Compound & Space group & Functional & Density of states N(E) averaged over approximately E$_F$ ± 0.2 eV [states/eV per atom] \\
\hline
LaRu$_2$P$_2$ & I4/mmm & AM05 & 0.479 \\